Computed values

Formula & Symmetry & Case & Method & Result \\
\hline
Se8 Sn1 Ti2 Zr1 & C2/m, no. 12 & - & HSE06+D3(BJ) & calculated band-gap energy 0.0 eV \\
CuGe & P63/mmc & (11-20) surface, 11.3 Å film & HSE06 & density of states within about 0.2 eV of the Fermi energy 0.313 states/eV per atom \\